Simulation summary

At the r2SCAN level, TaTc₃C (Pm3̄m) shows a magnetic moment per atom of 0.00 μB per atom.
At the r2SCAN level, Na₃AgCdOF₄ (P4mm) shows a magnetic moment per atom of 0.00 μB per atom.